Computed values

When Cl on O's site next to Ga on Zr's site in monoclinic ZrO2 (space group P21/c) (charge +1, spin 1/2, on the O site with 3 Zr at a mean 2.09 Å, about C1 symmetry, nucleus: Cl with 1 Ga at 2.34 Å and 2 Zr at 2.50 to 2.62 Å, part of the defect, 2.87 Å from the atom with the most spin) is calculated with PBEsol on HSE06 geometries (remark: this charge is never the stable one), the eQV_zz/h for ³⁵Cl is -17.1 MHz and the Voronoi spin population of the atom is 0.022 electrons. When one impact of a neutral 50 eV Ar atom on α-cristobalite SiO2(101) with 4.9 single silanols per nm², after adding 2.5 HF per nm² (incident along the normal, aimed at a point 0.1 Å from the highest Si atom, on a line that passes 0.65 Å from F 0.4 Å above the top and 0.10 Å from Si 1.1 Å below the top, slab at 0 K, at the moment of the greatest force on the projectile) is calculated with DFT (r2SCAN) (remark: not checked against measurements; one trajectory, not a mean), the relative potential energy (reference: substrate at rest, projectile far from the surface) is 14.98 eV.